MoN (No. 62), helium trapped by the molybdenum vacancy, He next to 6 N and 4 Mo | PBEsol on rescaled r²SCAN geometries (remark: not checked against measurements) | binding energy of interstitial He to the vacancy (positive if they attract, without zero-point energy) 3.63 eV | binding energy of interstitial He to the vacancy (positive if they attract, with zero-point energy from r2SCAN) 3.68 eV